Q: What does LAK give for rhombohedral RuNi (space group R-3m)?
A: The volume is 12.7 Å³ per atom.

Q: What does PBEsol give for hexagonal HfMoN2 (space group P-6m2) (+1.6% uniaxial deformation along [1-100])?
A: The volume is 12.4 Å³ per atom.

Task: estimate the PBEsol result for Si2GeSn (space group P3m1) (-3% biaxial strain in the (0001) plane).
Answer: volume 22.7 Å³ per atom

Q: What does r2SCAN give for hexagonal AlSn (space group P-6m2) (-3% uniaxial deformation along [0001])?
A: The volume is 24.3 Å³ per atom.